Computed values

## gallium monoarsenide, N(As)–S(As) pair, charge 0, spin 1/2, about Cs symmetry, nucleus: N with 4 Ga at 2.04 to 2.08 Å, part of the defect, 2.08 Å from the atom with the most spin
r²SCAN on HSE06 geometries results
remark: this charge is never the stable one; probably depends on the cell's size; in a test radical the isotropic part was over 25% off the all-electron value
isotropic ¹⁴N hyperfine coupling a: 113 MHz
axial ¹⁴N hyperfine coupling b (A∥ = a + 2b): 2.00 MHz

## hydroxylated α-Al2O3(1-102), with 4.1 terminal OH and 4.1 bridging OH per nm², after adsorbing 4.9 HF per nm², removal of one surface atom as AlF3(g), 1.22 nm² cell
RPBE//r²SCAN+rVV10 results
remark: not checked against measurements; an upper bound; the starting surface has a lower form
removal energy (at the easiest site found, with any ligands taken from the surface): 3.39 eV

## Ru(acac)2(CO)2 adsorbed on Ru(10-15) precovered with 4.1 CH3 per nm², 1.69 nm² cell, acac: acetylacetonate
r²SCAN+rVV10//rev-vdW-DF2 results
remark: the same calculation in rev-vdW-DF2 missed its lab check on clean surfaces
adsorption energy (negative if bound): -3.23 eV

## reaction AlCl3* → AlCl2* + Cl* on Al-terminated RuAl(100) precovered with 2.5 Me-amd per nm², 1.61 nm² cell, Me-amd: N,N'-dimethylacetamidinate
harmonic transition-state theory on r²SCAN+rVV10//rev-vdW-DF2 results
remark: the same calculation in rev-vdW-DF2 missed its lab check on clean surfaces' barriers; the barrier may be too high, as the path starts above the reactants' lowest state; the saddle has no imaginary mode on a rigid slab; may be too fast, as any rise to the separated fragments isn't counted
log10 of the reaction probability per collision from the gas (300 °C, if the layer doesn't block it): 0.0

## AcBbA BcCaB → AcBbA CaAbC slide of an α-In₂Se₃-type In₂S₃ bilayer, upper layer fourfold side down, lower fourfold side up, at -2% biaxial strain, sites lettered from the bottom, anions in capitals
r²SCAN+rVV10 results
remark: not checked against measurements; a layer's own planes slip at some shifts, so it may keep its form only by symmetry
lattice constant (fixed at the lone layer's with this strain): 3.790 Å
change in the electrostatic potential step (vacuum above minus below): -17.3 mV
switchable 2D polarization (half the magnitude of the change in the vertical dipole per area): 0.077 pC/m
interlayer binding energy: 15.51 meV/Å²
peak interlayer shear stress: 329 MPa

## alpha-quartz silicon(IV) oxide, B(Si)–Zr(Si) pair, charge 0, spin 1/2, about C1 symmetry, nucleus: Si with 4 O at 1.60 to 1.64 Å, 3.01 Å from the atom with the most spin
r²SCAN on HSE06 geometries results
remark: the isotropic part lacks core polarization
isotropic ²⁹Si hyperfine coupling a: 13.5 MHz
axial ²⁹Si hyperfine coupling b (A∥ = a + 2b): -0.65 MHz

## wurtzite GaN (space group P63mc), Ca on Ga's site next to Mg on Ga's site, charge -1, spin 1/2, about Cs symmetry, nucleus: N with 2 Ga at 1.93 Å, 1 Mg at 2.09 Å and 1 Ca at 2.23 Å, with the most spin
PBEsol on HSE06 geometries results
isotropic ¹⁴N hyperfine coupling a: 15.3 MHz
axial ¹⁴N hyperfine coupling b (A∥ = a + 2b): 25.0 MHz
quadrupole coupling eQVzz/h of ¹⁴N: 2.40 MHz
net spin on the atom (in its Voronoi cell): 0.544 electrons

## monoclinic hafnium(IV) oxide (space group P2₁/c, #14), Sn(Hf)–Sn(Hf) pair, charge -2, atom: Sn with 6 O at 1.98 to 2.14 Å, part of the defect
r²SCAN ΔSCF results
remark: such values missed their lab check, which had only other elements
core-level Sn 3d binding-energy shift (relative to Sn on Hf's site at charge 0): -0.66 eV
initial-state part of the Sn 3d shift (relative to Sn on Hf's site at charge 0): -0.47 eV
final-state (screening) part of the Sn 3d shift (relative to Sn on Hf's site at charge 0): -0.19 eV